At the PBE0-D3(BJ)//ωB97X-D3(BJ) level, gaseous Co(MeCp)(chd)⁻ (doublet, anion of: (1,3-cyclohexadiene)(methylcyclopentadienyl)cobalt) shows a ΔE_elec (quartet − doublet) of 0.21 eV.